Simulation summary

crystal; symmetry; method; lattice constant a [Å]; lattice constant c [Å]
CaLa2Zn; P4mm; r²SCAN; 3.704; 9.372
HfNb3Mo2N6; P3m1; r²SCAN; 2.967; 16.67